According to DFT-PBEsol, Rb$_2$TeO$_2$F$_4$ (I4/m) (-2.25% uniaxial deformation along [100], cell otherwise fixed) has a median energy of the optical transitions of 11.06 eV, an energy relative to the unstrained cell of 1.285 meV/atom and a uniaxial stress, positive in tension of -0.535 GPa. At the DFT-PBEsol level, Ag3PO4 (P-43n) (+1.5% biaxial strain in the (001) plane) shows a median energy of the optical transitions of 6.377 eV, an energy relative to the unstrained cell of 1.422 meV/atom and a mean in-plane stress, positive in tension of 1.264 GPa. At the DFT (LDA) level, SiCl$_4$ (silicon(IV) chloride) (I-43m) shows a median energy of the optical transitions of 10.04 eV and a hole mass (harmonic mean over directions) of 2.873 m_e. At the DFT (LDA) level, MoS2 (P-6m2) shows a median energy of the optical transitions of 3.888 eV. According to DFT-PBEsol, kesterite Cu2ZnGeS4 (I-4) (-2% uniaxial strain along [110]) has a median energy of the optical transitions of 4.004 eV, an energy relative to the unstrained cell of 2.410 meV/atom and a uniaxial stress, positive in tension of -2.039 GPa. At the vdW-DF2 level, AgS$_2$TaO$_7$ (Cmcm) shows a median energy of the optical transitions of 7.273 eV. At the DFT-PBEsol level, MgLa$_2$PbO$_6$ (R-3) shows a median energy of the optical transitions of 7.332 eV. According to HSE06+BSE, KTaF$_6$ (potassium hexafluorotantalate(V)) (R-3m) has a median energy of the optical transitions of 12.24 eV. According to mBJ, ordered AlP$_{0.4}$As$_{0.6}$ (I-4m2) (at p = 2 GPa) has a median energy of the optical transitions of 5.284 eV. At the r²SCAN+rVV10 level, InSbSSe2 (P3m1) (-0.5% uniaxial strain along [11-20]) shows a median energy of the optical transitions of 3.423 eV. According to DFT-r2SCAN, ε-bismuth trioxide (uniaxially strained by +1% along [100]) has a median energy of the optical transitions of 6.364 eV. According to r²SCAN+rVV10, Sr$_4$O$_2$TeSe (Amm2) has a median energy of the optical transitions of 6.028 eV. At the TASK level, YbBO$_3$ (ytterbium orthoborate) (R-3c) (remark: 4f levels left out) shows a median energy of the optical transitions of 13.63 eV. According to DFT-PBEsol, cubic PbHfO3 (Pm-3m) has a median energy of the optical transitions of 5.915 eV. According to mBJ, CaHF (calcium fluoride hydride) (P4/nmm) has a median energy of the optical transitions of 11.73 eV. At the DFT-PBEsol level, B$_4$BiAsSb$_2$ (Amm2) shows a median energy of the optical transitions of 4.517 eV. According to HLE17, WTeO$_6$ (R-3) has a median energy of the optical transitions of 4.554 eV. At the DFT-r2SCAN level, SrW$_2$S$_6$ (C2/m) shows a median energy of the optical transitions of 3.200 eV. At the DFT-r2SCAN level, LiSeAsS (Cm) shows a median energy of the optical transitions of 1.333 eV. According to r²SCAN+rVV10, CdI$_3$ (C2) (biaxially strained by +2.4% in the (100) plane) has a median energy of the optical transitions of 5.324 eV. At the DFT-PBEsol level, CsCl-type SrTe (Pm-3m) (at 3 GPa) shows a median energy of the optical transitions of 4.216 eV. At the revM11 level, CsSrBr3 (P4/mbm) shows a median energy of the optical transitions of 14.44 eV. According to rev-vdW-DF2, InSiTe$_3$ (P-31m) has a median energy of the optical transitions of 2.694 eV. According to DFT-r2SCAN, ThTeF2 (Pmmn) has a median energy of the optical transitions of 5.032 eV. According to DFT-PBEsol, ScKS2O8 (C2/m) (on the lattice of ScAgS2O8) has a median energy of the optical transitions of 11.08 eV. According to DFT-r2SCAN, GeS (P4/nmm) has a median energy of the optical transitions of 2.389 eV. According to HSE06+BSE, TlYbF$_3$ (Pm-3m) has a median energy of the optical transitions of 7.104 eV. According to HSE06+BSE, Rb$_2$NaCoH$_6$ (P-3m1) (+2.4% [0001]/[1-100] shear strain) has a median energy of the optical transitions of 6.945 eV. According to WC, Sr$_2$SH$_2$ (P-3m1) (+6.75% [1-100]/[0001] shear strain) has a median energy of the optical transitions of 6.208 eV. According to DFT-PBEsol, HfGeO$_4$ (hafnium germanate) (Cmmm) (biaxially strained by -1.2% in the (100) plane) has a median energy of the optical transitions of 9.147 eV, an energy relative to the unstrained cell of 5.657 meV/atom and a mean in-plane stress, positive in tension of -6.726 GPa. At the HSE06+BSE level, PbS (lead sulphide) (Cmcm) shows a median energy of the optical transitions of 3.222 eV. According to DFT-PBEsol, CdBeTiSe4 (I-4) has a median energy of the optical transitions of 3.535 eV.